Computed values

Calculations on TiV₂C₃ [P3̄m1, #164] with revPBE yield a density of states within about 0.2 eV of the Fermi level of 0.449 states/eV per atom.
With r2SCAN+D3(BJ)-ATM, we obtain for ordered W₀.₅Mo₀.₅Te₂ [P6̄m2, #187] a calculated band gap of 0.9 eV.
With SevenNet-l3i5 (machine-learned potential), we obtain for SnZrBa₂O₆ [P4/mmm, #123] a volume of 15 Å³ per atom.
With PET-MAD-S 1.6 (machine-learned potential), we obtain for NbTaCN [R3m, #160] a volume of 11 Å³ per atom.
With GGA-PBEsol, we obtain for ordered In₀.₅Al₀.₅N [P3m1, #156] (uniaxial strain ∥ [0001]: -3%) a volume of 13 Å³ per atom.
Calculations on tetragonal PbTiO3 [P4mm] with vdW-DF-cx yield a calculated smallest direct gap of 2.065 eV.
With GLLB-SC, we obtain for Pt₂Hf₂S₇Se [Cm, #8] (fixed Hf₂Sn₂S₇Se cell) a hole mass (harmonic mean over directions) of 0.921 m_e.
Calculations on ordered Zr₀.₇₅Ti₀.₂₅O₂ [I4̄2m, #121] (-1.5% (001) biaxial strain) with rigid-ion Morse (force field) yield a volume of 11 Å³ per atom.
Calculations on Nb₈C₃N₅ [Amm2, #38] (uniaxial strain ∥ [010]: +0.75%) with DFT-LDA yield a calculated band gap of 0.0 eV.
Calculations on AlFeBi₂O₆ [R3, #146] ((0001) biaxial strain, ε_∥ = +3%, ε_⊥ = 0) with mBJ (remark: not the ground state) yield a net moment of 0.5 μB per atom.
Calculations on a sheet of Hf2Zr2Se4Te3S (-1% uniaxial strain along a shortest lattice vector) with GGA-PBE yield a calculated band gap of 0.0 eV.
With r2SCAN meta-GGA, we obtain for SnSi5C6 [C2] (at 10 GPa) a hole mass (harmonic mean over directions) of 0.535 m_e.